DFT results

When SnAs2Po4 (#166) is calculated with r2SCAN+rVV10, the electrons per atom (filled shells, Sn 5p) is 2.1, the band centre from the Fermi level (filled shells, Sn 5p) is -3.44 eV, the electrons per atom (filled shells, Po 6p) is 4.0 and the band centre from the Fermi level (filled shells, Po 6p) is -2.95 eV. When Sc4CoAg3 (P4/mmm) is calculated with r2SCAN, the magnetisation is 0.052 T and the spin polarisation at Fermi level is 0.0 %.